We ran r2SCAN on FeB-type TiSi (remark: without LO-TO splitting) and found that its highest-frequency Γ mode without LO–TO splitting is 464 cm-1.